crystal & case & method & remark & result \\
\hline
amorphous In-Ga-Zn oxide (In:Ga:Zn = 2:1:3) & metal with a share of the trapped electrons at an O vacancy (charge 0) & r2SCAN & such values missed their lab check, which had only other elements; a learned potential made the glass; some sites may ionize in a larger cell; some sites include a lasting rearrangement of the glass & mean absolute ¹¹⁵In NQCC (C_Q) for 24 sites occupied by In 239 MHz; lowest absolute value of C_Q(¹¹⁵In) across 24 sites occupied by indium 74 MHz; largest absolute ¹¹⁵In quadrupole coupling constant C_Q among 24 sites where the atom is In 446 MHz; ¹¹⁵In C_Q magnitude std. dev. (1σ, 24 In sites) 94 MHz; mean absolute ¹¹⁵In NQCC (C_Q) for the 4 sites with 3 O in the first coordination shell 315 MHz; mean absolute ¹¹⁵In NQCC (C_Q) for the 15 sites with 4 O in the first coordination shell 226 MHz \\
amorphous InGaZnO4 & metal with a share of the trapped electrons at an O vacancy holding one H (charge -1; with two electrons trapped on metals) & r2SCAN & such values missed their lab check, which had only other elements; a learned potential made the glass; most sites may ionize in a larger cell; some sites aren't minima in HSE06; some sites include a lasting rearrangement of the glass; most sites are probably less stable than at charge +1 & mean absolute ¹¹⁵In NQCC (C_Q) for 50 sites occupied by In 275 MHz; lowest absolute value of C_Q(¹¹⁵In) across 50 sites occupied by indium 75 MHz; largest absolute ¹¹⁵In quadrupole coupling constant C_Q among 50 sites where the atom is In 530 MHz; ¹¹⁵In C_Q magnitude std. dev. (1σ, 50 In sites) 101 MHz; mean absolute ¹¹⁵In NQCC (C_Q) for the 14 sites with 3 O in the first coordination shell 348 MHz; mean absolute ¹¹⁵In NQCC (C_Q) for the 22 sites with 4 O in the first coordination shell 251 MHz \\
amorphous In-Zn oxide (In:Zn = 1:1) & metal atom (of those within 4 Å) whose 1s level changes most at interstitial H (charge +1) & LAK on r²SCAN geometries & such values missed their lab check, which had only other elements; a learned potential made the glass; some sites include a lasting rearrangement of the glass & mean absolute ¹¹⁵In NQCC (C_Q) for 14 sites occupied by In 204 MHz; lowest absolute value of C_Q(¹¹⁵In) across 14 sites occupied by indium 56 MHz; largest absolute ¹¹⁵In quadrupole coupling constant C_Q among 14 sites where the atom is In 318 MHz; ¹¹⁵In C_Q magnitude std. dev. (1σ, 14 In sites) 82 MHz; mean absolute ¹¹⁵In NQCC (C_Q) for the 5 sites with 5 O in the first coordination shell 242 MHz; mean absolute ¹¹⁵In NQCC (C_Q) for the 8 sites with 6 O in the first coordination shell 173 MHz \\
indium gallium oxide (amorphous, 2 In per 1 Ga) & metal with a share of the trapped electrons at interstitial H (charge -1; with two electrons trapped on metals) & HSE06 on r²SCAN geometries & such values missed their lab check, which had only other elements; a learned potential made the glass; some sites may ionize in a larger cell; some sites aren't minima in HSE06; some sites include a lasting rearrangement of the glass; most sites are probably less stable than at charge +1 & mean absolute ¹¹⁵In NQCC (C_Q) for the 12 sites with 5 O in the first coordination shell 249 MHz \\